We ran r²SCAN on a Mg–C defect pair (Mg_{Si}–C_{i}) in 4H-SiC (4H polytype, charge -2, on the Si site with 4 C at 1.88 to 1.89 Å and the C site with 4 Si at 1.88 to 1.90 Å, atom: C with 1 C at 1.34 Å, 2 Si at 1.77 to 1.85 Å and 1 Mg at 2.17 Å, part of the defect) and found that its QTAIM atomic charge of C in the ground state is -1.39 e.

When a C atom (bonded to 2 H and 2 C) of intact adsorbed EtCOOH on pristine p(2×2)-reconstructed Ge(100) with buckled dimers (coverage 0.78 per nm²) is calculated with r²SCAN on r²SCAN+rVV10 geometries, the Q_Bader of C (ground state) is 0.05 e.